According to RPBE, cubic Al$_2$Fe$_3$Si$_3$O$_{12}$ (space group No. 230) has a heat of formation of -2.05 eV per atom. In the lab, it shows a formation enthalpy of -5265.5 kJ/mol (almandine, 298 K, assessed for consistency with phase equilibria).
According to optB88-vdW, orthorhombic barium lanthanum indium sulfide BaLa$_2$In$_2$S$_7$ (space group No. 55) has an atomic volume of 24.8 Å^3/atom.
According to BEEF-vdW, cubic cerium boride CeB$_6$ (space group No. 221) has a unit cell dimension a of 4.132 Å. As measured, it has a = 4.138 Å (cubic).
According to BEEF-vdW, C15 Pt$_2$Ce has a heat of formation of -1.03 eV per atom.